Calculated properties

NbRuPt2 (P4/mmm) by TM → DOS near EF (about ±0.2 eV) 0.628 states/eV per atom, avg. Fermi velocity vF 3.879 10⁵ m/s
WTiC2 (Amm2) by AM05 → DOS near EF (about ±0.2 eV) 0.509 states/eV per atom
HfPtPdZn (I-4m2) by HISS → DOS near EF (about ±0.2 eV) 0.153 states/eV per atom, avg. Fermi velocity vF 3.480 10⁵ m/s
SrAgIn (C2/m) by HSE06 hybrid DFT → DOS near EF (about ±0.2 eV) 0.442 states/eV per atom
Mg2RuPtCu4 (I4/mmm) by r2SCAN meta-GGA → DOS near EF (about ±0.2 eV) 0.310 states/eV per atom, degree of spin polarisation around EF -9.97 %, maximum spin magnetic moment on a single atom 0.983 μ_B
CrB-type TaB by mTASK → DOS near EF (about ±0.2 eV) 0.187 states/eV per atom, avg. Fermi velocity vF 7.229 10⁵ m/s
La2ZnGa3Al4 (P-4m2) by HISS → DOS near EF (about ±0.2 eV) 0.336 states/eV per atom
AlB2-type TaB2 (P6/mmm), -1.2% biaxial strain in the (10-10) plane by HSE06 hybrid DFT → DOS near EF (about ±0.2 eV) 0.269 states/eV per atom, avg. Fermi velocity vF 10.61 10⁵ m/s, strain energy Es 5.776 meV per atom, ⟨σ∥⟩ (tension positive) -8.820 GPa
Y3Ru2In (P4/mmm), +2% biaxial strain in the (110) plane by WC → DOS near EF (about ±0.2 eV) 0.540 states/eV per atom, strain energy Es 6.193 meV per atom, ⟨σ∥⟩ (tension positive) 2.289 GPa
ZnNbCu4 (F-43m), at the lattice parameters of MgNbCu4 by r2SCAN meta-GGA → DOS near EF (about ±0.2 eV) 0.799 states/eV per atom
LaPt2Al2B (P4/mmm) by r2SCAN meta-GGA → DOS near EF (about ±0.2 eV) 0.541 states/eV per atom, Drude plasma energy ħω_p averaged over directions 4.602 eV, ab-plane unscreened plasma frequency 5.178 eV, Drude ħω_p (c-axis component) 3.149 eV, orientation-averaged ρλ product 13.38 10⁻¹⁶ Ω m², basal-plane resistivity scaling figure of merit (ρ0λ) 10.94 10⁻¹⁶ Ω m²
CaZr2Co2 (I4/mmm) by HSE06 hybrid DFT → DOS near EF (about ±0.2 eV) 0.588 states/eV per atom
HfTaNbC3 (P3m1), +2.4% biaxial strain parallel to (11-20), zero out-of-plane strain by DFT (PBEsol) → DOS near EF (about ±0.2 eV) 0.304 states/eV per atom, Drude plasma energy ħω_p averaged over directions 5.579 eV, orientation-averaged ρλ product 11.35 10⁻¹⁶ Ω m², ⟨σ∥⟩ (tension positive) 15.84 GPa
Zr6CSb (R-3), at the lattice parameters of Ti6CSb by TM → DOS near EF (about ±0.2 eV) 0.778 states/eV per atom
TiHfNiAu (P4mm) by LAK → DOS near EF (about ±0.2 eV) 0.646 states/eV per atom, avg. Fermi velocity vF 3.306 10⁵ m/s
PtAuGa (P6_3/mmc) by TASK → DOS near EF (about ±0.2 eV) 0.297 states/eV per atom
NiSiP (F-43m) by HSE06 hybrid DFT → DOS near EF (about ±0.2 eV) 0.407 states/eV per atom, avg. Fermi velocity vF 7.338 10⁵ m/s
VO2 (Fm-3m), at the lattice parameters of CrO2 by rSCAN → DOS near EF (about ±0.2 eV) 0.604 states/eV per atom, avg. Fermi velocity vF 1.530 10⁵ m/s, degree of spin polarisation around EF 100 %, maximum spin magnetic moment on a single atom 1.139 μ_B
Cr2Ir (Cmcm), shear strain of +1.12% between the [100] and [010] directions by DFT (PBEsol) → DOS near EF (about ±0.2 eV) 1.188 states/eV per atom, strain energy Es 0.733 meV per atom, tangential stress 1.717 GPa
Ba3Mn2O5 (Immm) by DFT (PBEsol) (remark: not the ground state) → DOS near EF (about ±0.2 eV) 0.165 states/eV per atom, degree of spin polarisation around EF -10.11 %, polycrystalline shear modulus in the Voigt-Reuss-Hill approximation 53.33 GPa, Young's modulus (Voigt–Reuss–Hill average) 135.9 GPa, maximum spin magnetic moment on a single atom 2.868 μ_B, ν (Hill average) 0.275
CaAg (Cmcm) by r2SCAN-L → DOS near EF (about ±0.2 eV) 0.589 states/eV per atom, avg. Fermi velocity vF 5.636 10⁵ m/s
Ti4C3 (R3m), at the lattice parameters of Mo4C3 by DFT (PBEsol) → DOS near EF (about ±0.2 eV) 0.455 states/eV per atom
NbVW (I4mm), at the lattice parameters of VCrW by HSE06 hybrid DFT → DOS near EF (about ±0.2 eV) 0.676 states/eV per atom, avg. Fermi velocity vF 6.453 10⁵ m/s
NiSiGe (Pmn2_1), at the lattice parameters of PtSiGe by r2SCAN meta-GGA → DOS near EF (about ±0.2 eV) 0.445 states/eV per atom